{"formula": "Sc2(SeO3)3 (scandium selenite)", "sg": "P63/m, #176", "case": "Zn_Sc center, in the growth environment that most promotes this defect", "xc": "r²SCAN with HSE06 band edges", "formation energy E_f of the defect with charge -1 for a Fermi level at the top of the valence band [eV]": 3.10}
{"formula": "YRbO2", "sg": "R-3m, #166", "case": "Vac_O center, in the growth environment that most promotes this defect", "xc": "r²SCAN with HSE06 band edges", "remark": "further charges may be stable", "formation energy E_f of the defect with charge +2 for a Fermi level at the top of the valence band [eV]": -4.10, "formation energy E_f of the defect with charge +1 for a Fermi level at the top of the valence band [eV]": -1.45, "formation energy E_f of the defect with charge 0 for a Fermi level at the top of the valence band [eV]": 2.78}
{"formula": "Sr2Sn", "sg": "Pnma", "case": "interstitial Sr, in the growth that favours it most", "xc": "r²SCAN with HSE06 band edges", "remark": "further charges may be stable", "formation energy E_f of the defect with charge +2 for a Fermi level at the top of the valence band [eV]": 1.21, "formation energy E_f of the defect with charge +1 for a Fermi level at the top of the valence band [eV]": 1.77, "formation energy E_f of the defect with charge 0 for a Fermi level at the top of the valence band [eV]": 2.36}
{"formula": "Cd2BiAg3O6", "sg": "C2/m, #12", "case": "Sn_Bi center, μi fixed by the host's decomposition phases", "xc": "r²SCAN with HSE06 band edges", "formation energy E_f of the defect with charge 0 for a Fermi level at the top of the valence band [eV]": 1.31, "formation energy E_f of the defect with charge -1 for a Fermi level at the top of the valence band [eV]": 1.57}